{"compound": "Pca2₁ ZrO2 with 6.25% Sb on cation sites, compensated by vacancies on 1.56% of O sites", "system": "stress-free, single Zr30Sb2O63 special quasirandom structure, collective polarization reversal through the nonpolar tetragonal intermediate", "method": "r2SCAN+rVV10", "remark": "not checked against measurements", "polarisation switching barrier [meV per formula unit]": 41.1, "energy of the switched state relative to the initial state, with the dopant sites unchanged [meV per formula unit]": 34.0, "½ΔP on switching, c-axis component [μC/cm2]": 45.0}
{"compound": "zinc-blende indium phosphide", "space_group": "F-43m", "system": "cobalt replacing indium (CoIn), defect density 1e20 cm-3, -1 charge state, 3 unpaired spins, electron-phonon scattering not included", "method": "r2SCAN + T-matrix and Boltzmann transport", "remark": "this method missed its lab check on dopants that give free carriers; the defect's scattering is probably a little low; leaves out scattering by the defect's spin or reorientation", "κ_lat at 300 K with the defect modeled as a pure force-constant perturbation [W/mK]": 44.6}
{"compound": "non-crystalline In-Ga oxide of metal composition In:Ga = 2:1", "system": "O atom (bonded to 3 In and 1 Ga; 2.15 Å from the defect) at an O vacancy (charge 0; the missing O was bonded to 1 In and 2 Ga; nearest metals In at 1.7 Å, Ga at 1.8 Å, Ga at 2.5 Å, Ga at 3.3 Å and In at 3.4 Å)", "method": "HSE06 on r2SCAN geometries", "remark": "such values missed their lab check; a learned potential made the glass; includes a lasting rearrangement of the glass; the sign means little, as η is near 1", "¹⁷O quadrupole coupling C_Q (eQV_zz/h) [MHz]": -2.85}
{"compound": "a shorted capacitor of tetragonal (P4mm) KNbO3 (001) between Ni-ended NiAl(001) electrodes", "system": "17 cation planes thick, ending in KO, CsCl-type NiAl strained to fit the film, abrupt single-domain model", "method": "r2SCAN+rVV10", "remark": "this method missed its lab check; a band edge is near the Fermi level in r2SCAN+rVV10, so carriers may spill into the film; includes any change in the interface's bonding", "ferroelectric modulation of the electron barrier height (polarisation away from minus towards the electrode) [eV]": 0.89, "thick-film-scaled ΔΦ_B for electrons (P away from electrode − P toward electrode) [eV]": 1.38, "effective electrode screening length (λ_eff) [Å]": 0.161}
{"compound": "12.5% Si-substituted monoclinic ZrO2, P21/c, with dopant layers occupying successive neighbouring cation planes perpendicular to c of the polar phase", "system": "unstrained Zr28Si4O64 supercell", "method": "DFT (PBEsol)", "remark": "not checked against measurements; the monoclinic phase is strongly distorted", "mean optical dielectric constant": 5.10}
{"compound": "gas-phase ion-pair formation e⁻ + SiMe(NH2)2 → SiMe(NH2)⁺ + NH2⁻ + e⁻", "method": "B2GP-PLYP-D3(BJ)//ωB97X-D3(BJ)", "remark": "not checked against measurements", "thermochemical onset at 0 K [eV]": 9.98}
{"compound": "amorphous Al2O3 surface bearing 7.2 OH groups per nm²", "system": "reaction O-H* + Ru(cymene)(chd) → O-Ru(cymene)(chd·H)* (Ru(cymene)(chd) = (1,3-cyclohexadiene)(p-cymene)ruthenium), 1.11 nm² supercell, gas pressure 10 Pa", "method": "transition-state theory on HSE06-D3(BJ)//r2SCAN+rVV10", "remark": "r2SCAN+rVV10 missed its lab check on sticking probabilities; a lower path may exist; crowded by its periodic images; includes a surface proton's move; one patch of a glass that a learned potential made; the product can fall back, so it assumes a further step that takes 1 s; the saddle may be that of another motion; the slab has a lower form", "common logarithm of the net per-site reaction rate in s⁻¹ at 150 °C, competition from other reactions ignored": -12.4, "common logarithm of the net per-site reaction rate in s⁻¹ at 250 °C, competition from other reactions ignored": -12.2, "common logarithm of the net per-site reaction rate in s⁻¹ at 350 °C, competition from other reactions ignored": -12.8, "common logarithm of the net per-site reaction rate in s⁻¹ at 450 °C, competition from other reactions ignored": -13.3}
{"compound": "InGaZnO4 in the amorphous state", "system": "O atom (bonded to 1 In, 1 Ga and 2 Zn; 3.75 Å from the defect) at interstitial H (charge +1; as a hydroxyl; nearest metals Zn at 2.5 Å, In at 2.6 Å, Ga at 3.0 Å, In at 3.0 Å and In at 3.2 Å)", "method": "DFT (r2SCAN)", "remark": "such values missed their lab check; a learned potential made the glass; includes a lasting rearrangement of the glass", "¹⁷O quadrupole coupling C_Q (eQV_zz/h) [MHz]": -2.38, "quadrupolar asymmetry": 0.57}
{"compound": "disordered RuO2 layer on Ru(0001), with 3.8 OH per nm² (a model of ruthenium's native oxide)", "system": "reaction O-H* + Ru(tmm)(CO)3 → O-Ru(CO)3(tmm·H)* (Ru(tmm)(CO)3 = tricarbonyl(trimethylenemethane)ruthenium) at a full inhibitor layer of (dimethylamino)trimethylsilane (bound by SiMe3(NMe2) + H* → SiC3H9* + C2H7N; 2.5 per nm²), 1.57 nm² cell", "method": "optB88-vdW//r2SCAN+rVV10", "remark": "not checked against measurements; a surface atom is drawn up, over an unknown barrier; its electronic state is in doubt; one patch of a glass that a learned potential made", "reaction energy with the products still adsorbed, referenced to the separated reactants [eV]": 0.58}
{"compound": "amorphous In-Ga-Zn-O (In:Ga:Zn = 1:3:2)", "system": "O atom (bonded to 1 In and 2 Ga; 3.88 Å from the defect) at an O vacancy (charge +2; the missing O was bonded to 1 In, 1 Ga and 1 Zn; nearest metals Zn at 1.7 Å, Ga at 2.0 Å, In at 2.3 Å, Ga at 2.6 Å and Ga at 2.8 Å)", "method": "DFT (r2SCAN)", "remark": "such values missed their lab check; a learned potential made the glass", "¹⁷O quadrupole coupling C_Q (eQV_zz/h) [MHz]": 5.05, "quadrupolar asymmetry": 0.33}
{"compound": "Co(CO)4 on Al/Co-terminated CoAl(110)", "method": "r2SCAN+rVV10//rev-vdW-DF2", "remark": "the same calculation in rev-vdW-DF2 missed its lab check; some starts fell apart, so it may be short-lived; the slab's lower magnetic state isn't used", "chemisorption or physisorption energy (negative if bound) [eV]": -4.07, "energy of formation from Co(s), CH4(g), H2O(g) and H2(g) [eV]": 5.75}
{"compound": "rutile TiO2 with 2 Ti replaced by Al and 1 oxygen vacancy in a supercell of 16 formula units", "system": "lowest arrangement found, (101) film at 0% biaxial strain, space group Fmm2", "method": "r2SCAN+rVV10", "remark": "not checked against measurements; functionals give different space groups; for one orientation of the dopants", "strain energy E_strain relative to the zero-stress cell [meV per formula unit]": 0.0, "average in-plane stress (tensile positive) [GPa]": 0.0}
{"compound": "substitutional N at the O site in a-InGaZnO with In:Ga:Zn = 2:2:1", "system": "charge 0, bonds r(Ga–N) = 1.90 Å and 1.92 Å, r(In–N) = 2.24 Å", "method": "DFT (r2SCAN)", "remark": "a learned potential made the glass", "Bader effective charge of that N [e]": -1.16}
{"compound": "elementary step cyclo[CCCHCHCHCH]* + O* -> cyclo[CCCCHCHCH]* + OH* on the Mo(321) surface", "method": "RPBE//rev-vdW-DF2", "remark": "the barrier may be too low, as DFT didn't follow the whole path", "transition-state energy relative to the separately adsorbed reactants [eV]": 1.86}
{"compound": "ideal flat Si-terminated IrSi(100) surface in the MnP-type phase, free of adsorbates", "system": "termination with the outermost layer 1.00 Å above the (Ir) layer beneath it, primitive surface unit cell", "method": "PBEsol with spin–orbit coupling + Boltzmann transport", "remark": "the same calculation in r2SCAN missed its lab check on pure metals", "complement of the specularity parameter, 1 - p (0 for specular scattering)": 0.182, "resistivity size-effect coefficient per surface, Δρ × t, thick-film limit, average over current directions [μΩ cm nm]": 3.87, "excess resistivity × film thickness per surface, thick-film limit, for current flow along [010] [μΩ cm nm]": 0.26, "excess resistivity × film thickness per surface, thick-film limit, for current flow along [001] [μΩ cm nm]": 7.48, "diffuse fraction (1 − p) for the unrelaxed atomic positions, 0 for mirror-like reflection": 0.107, "resistivity increase due to surface scattering times film thickness, per surface, for thick films with specularity set to zero [μΩ cm nm]": 21.27}
{"compound": "scandium trialuminide", "space_group": "Pm-3m", "system": "isolated 0.61 nm thick (100) slab, 3 atomic layers, Al-terminated on both sides, ordered O adlayer of 6 atoms/nm² on the top surface, T = 300 K, transport along [011]", "method": "RPBE on rescaled r2SCAN geometries", "remark": "not checked against measurements", "ballistic conductance per unit width at E − E_F = -0.2 eV [G₀/nm]": 4.28, "ballistic conductance per unit width at E − E_F = -0.1 eV [G₀/nm]": 4.22, "ballistic conductance per unit width at E − E_F = +0.1 eV [G₀/nm]": 3.35, "ballistic conductance per unit width at E − E_F = +0.2 eV [G₀/nm]": 3.81}